| Formula | Space group | Case | Method | Calculated band gap [eV] |
|---|---|---|---|---|
| tetragonal Cr-Rh compound Cr8Rh | I4/mmm, #139 | (101) slab, 5.4 Å thick | HISS | 0.00 |
| monoclinic As4Ga2In3Sb | Cm, #8 | - | HSE06 hybrid DFT | 0.24 |